Simulation summary

DFT (PBE) run on Bi2ScLiO7 in No. 5, N(O) defect (site 3 of 4), dopant: N, 4.76% finished: theoretical largest gap near EF = 0.476 eV, theoretical HOMO-LUMO gap = 0.476 eV
DFT (PBEsol) run on In12P6BiSb4As in No. 8 finished: energy of mixing ΔE_mix (reference states: In6P3Sb2As and In6P3BiSb2, both in space group Cm) = 0.941 meV per atom
DFT (PBEsol) run on TaSi in No. 194, (0001) facet, slab thickness = 4.9 Å (remark: doubtful) finished: average DOS within approximately ±0.2 eV of the Fermi level = 0.978 states/eV per atom
DFT (LDA) run on NbP in No. 109, (110) facet, slab thickness = 3.5 Å finished: work function φ = 4.53 eV